Calculated properties

PBEsol gives orthorhombic sodium lithium oxide Na3LiO4 [Amm2] a mixing energy relative to LiO and NaO in the P42/mnm structure of 23.14 meV/atom.